Computed values

Task: estimate the HSE06+D3 result for Ag2GeTe2Se [#36].
Answer: calculated direct band gap 0.87 eV, crystal density 6.18 g cm⁻³ and ΔE vs. competing phases 70 meV per atom

Q: What does r²SCAN give for the (010) SnPtO4 surface [#65]?
A: The γ_surf is 1.29 J/m².

Task: estimate the r2SCAN+D4 result for wurtzite-derived MoZn3N4.
Answer: magnetization M 0.00 Bohr magnetons per atom

Q: What does r2SCAN+rVV10 give for the (10-11) GaTi4C2 surface [#194]?
A: The WF is 3.83 eV.

Q: What does r2SCAN+rVV10 give for ordered Mg0.5Cd0.5 [#51]?
A: The shear modulus G is 29 GPa and the elastic modulus is 74 GPa.

Task: estimate the HSE06+D3 result for Ti2Sr5N6 [#15].
Answer: calculated direct band gap 2.88 eV, crystal density 4.50 g cm⁻³ and ΔE vs. competing phases 51 meV per atom

Q: What does r2SCAN+rVV10 give for the (211) Sn2InI5 surface [#140]?
A: The γ_surf is 0.23 J/m².

Q: What does r2SCAN+rVV10 give for CaRbAs [#194]?
A: The shear modulus G is 23 GPa and the elastic modulus is 57 GPa.

Q: What does r²SCAN give for NbNiB2 [Pnma]?
A: The volume per atom is 9.6 Å3/atom.

Q: What does GGA-PBEsol give for Ta2Cr2C3 [C2/m]?
A: The shear modulus G is 172 GPa and the elastic modulus is 426 GPa.

Q: What does r2SCAN, for the best-conducting or the mean polarisation give for Ga3AgScTb [#156] (remark: above a zero of ε1 at 0.48 eV that is too damped to count)?
A: The energy ħω_pl of the lowest plasma resonance (highest-conductivity or mean polarisation) is 13.67 eV.

Q: What does r2SCAN+rVV10 give for Cu2ZnGeTe2S2 [C2]?
A: The volume per atom is 22.2 Å3/atom.

Q: What does r²SCAN give for CaN6 [#70]?
A: The κL along the highest-κ direction at room temperature (r2SCAN, BTE) is 2.87 W m⁻¹ K⁻¹.

Task: estimate the r²SCAN result for Ti2VO5 [Cmcm].
Answer: calculated VBM–CBM gap 0.00 eV

Task: estimate the r2SCANh result for SnIn2ZnO6 [#146].
Answer: ε_inf 4.10, lowest optical phonon frequency at Γ 116 cm-1 and highest Γ-point phonon frequency including LO–TO splitting 669 cm-1

Task: estimate the AMSET without the carriers' screening of phonons (r2SCAN's bands fitted to HSE06's, with spin-orbit coupling) result for kawazulite (Bi2Te2Se) (temperature: 600, bands: hse06, carriers: electrons, doping: 19).
Answer: POP share of the total electron scattering rate at 600 K (pure crystal) 86 %, polar optical phonon scattering rate of electrons in the pure crystal at 600 K 86.5 per ps and AMSET thermopower at n = 10¹⁹ cm⁻³ and T = 600 K -266 uV/K